DFT results

[DFT (PBEsol)] NaCaLaBr6 (space group #143): elastic constant C33 = 48.73 GPa, elastic constant C44 = 21.64 GPa, Poisson's ratio (Hill average) = 0.313, longitudinal speed of sound in a polycrystal = 3.468 km/s, transverse speed of sound in a polycrystal = 1.809 km/s, elastic Debye temperature = 200.4 K